DFT results

| formula | space group | system | method | result |
|---|---|---|---|---|
| NbO (niobium(II) oxide) | No. 221 | +0.5% uniaxial strain along [111] | GGA-PBEsol | lowest optical phonon at the zone centre (negative if imaginary) 161.5 cm⁻¹ |
| Al2Fe3Si | No. 123 | - | HSE12 | net moment 0.5 μB per atom |
| Ba2F6Pb | No. 71 | +1.6% biaxial strain in the (010) plane | r²SCAN | volume 19 Å³ per atom |
| Cd5HgS2Te4 | No. 156 | - | HSE | calculated smallest direct gap 0.776 eV |